Task: estimate the r²SCAN result for 1.3×10²¹ cm⁻³ Mg-doped SiC (polytype 4H, P63mc, Si-site dopant fraction 2.78%) (periodic supercell, dopant charge state q = 0, k site next to 4 C, undoped r2SCAN cell parameters, site point group 3m, SOC not included) (remark: not checked against measurements).
Answer: computed undoped host band gap 2.605 eV

Q: What does LAK on r2SCAN geometries give for hexagonal InN (P63mc) in which Se substitutes for 1.39% of the N (dopant concentration 4.5×10²⁰ cm⁻³) (neutral dopants on a regular lattice, r2SCAN cell of the dopant-free crystal, SOC off) (remark: not checked against measurements)?
A: The computed undoped host band gap is 0.345 eV.

Task: estimate the HSE06 on r2SCAN geometries result for cubic BN (F-43m) doped with Ge on 1.56% of the N sites (1.3×10²¹ cm⁻³) (periodic dopant array, charge state q = 0, cell fixed to the undoped r2SCAN lattice, local symmetry 3m, no SOC) (remark: not checked against measurements).
Answer: computed undoped host band gap 5.786 eV

Task: estimate the HSE06 on r2SCAN geometries result for SiGe:Mg (F-43m, N_Mg = 7.3×10²⁰ cm⁻³, 3.12% of Si sites) (long-range-ordered alloy, regularly spaced neutral dopants, constrained to the pristine r2SCAN cell, no SO coupling) (remark: not checked against measurements).
Answer: computed undoped host band gap 1.091 eV

Task: estimate the TASK on r2SCAN geometries result for H_O-doped MgZnO₂ (Pmc21) at 6.25% site fraction, 2.6×10²¹ H/cm³ (ordered alloy, periodic array of neutral dopants, site beside 2 Mg and 2 Zn, at the undoped r2SCAN lattice, site symmetry m, no spin-orbit coupling) (remark: not checked against measurements).
Answer: computed undoped host band gap 3.776 eV

Task: estimate the r²SCAN result for InAs (F-43m) with F on 3.12% of the As sites (5.6×10²⁰ cm⁻³) (periodic array of neutral dopants, at the undoped r2SCAN+rVV10 lattice, site symmetry mm2, no spin-orbit coupling) (remark: not checked against measurements).
Answer: computed undoped host band gap 0.134 eV and computed energy gap between the highest occupied and lowest unoccupied bands of the doped cell on the k-point mesh 0.491 eV

Task: estimate the r²SCAN result for 4H-SiC (P63mc) with Tl on 2.78% of the Si sites (1.3×10²¹ cm⁻³) (periodic array of neutral dopants, site beside 4 C (hexagonal), at the undoped r2SCAN lattice, site symmetry 3m, no spin-orbit coupling) (remark: not checked against measurements).
Answer: computed undoped host band gap 2.605 eV

Q: What does LAK on r2SCAN geometries give for the F-43m phase of BAs with Si-for-As substitution at 3.12% of the As positions (doping level 1.1×10²¹ cm⁻³) (neutral dopants on a regular lattice, r2SCAN cell of the dopant-free crystal, SOC off) (remark: not checked against measurements)?
A: The computed undoped host band gap is 1.714 eV.

Q: What does TASK on r2SCAN geometries give for Hf_Mg-doped MgZnO₂ (Pmc21) at 12.5% site fraction, 2.6×10²¹ Hf/cm³ (long-range-ordered alloy, q = 0 dopant with periodic images, r2SCAN lattice of the undoped host, site point group m, no SOC) (remark: not checked against measurements)?
A: The computed undoped host band gap is 3.776 eV.

Task: estimate the HSE06 on r2SCAN geometries result for cubic BN (F-43m) doped with Cd on 1.56% of the B sites (1.3×10²¹ cm⁻³) (neutral dopants on a regular lattice, r2SCAN cell of the dopant-free crystal, SOC off) (remark: not checked against measurements).
Answer: computed undoped host band gap 5.786 eV

Q: What does TASK on r2SCAN+rVV10 geometries give for HfS₂:Br (space group P-3m1) with Br substituting 1.04% of S, [Br_S] = 3.1×10²⁰ cm⁻³ (bulk layered material, ordered neutral dopants, lattice constants fixed at pristine r2SCAN+rVV10 values, SOC neglected) (remark: not checked against measurements)?
A: The computed undoped host band gap is 1.941 eV.

Q: What does HSE06 on r2SCAN geometries give for the F-43m phase of SiGe with Cd-for-Si substitution at 6.25% of the Si positions (doping level 1.5×10²¹ cm⁻³) (long-range-ordered alloy, regularly spaced neutral dopants, constrained to the pristine r2SCAN cell, no SO coupling) (remark: not checked against measurements)?
A: The computed undoped host band gap is 1.091 eV.